Simulation summary

Ba3SrO2I4 in Cm by GGA-PBE -> mean interatomic distance between strontium and its 2 nearest neighbouring atoms 2.394 Å, mean interatomic distance between barium and its 2 nearest neighbouring atoms 2.557 Å